{"formula": "Ag₃MnS₄", "sg": "I4̄2m", "xc": "r2SCAN", "mean atoms-in-molecules (AIM) charge on Ag [e]": 0.50, "mean atoms-in-molecules (AIM) charge on Mn [e]": 1.22, "mean atoms-in-molecules (AIM) charge on S [e]": -0.68}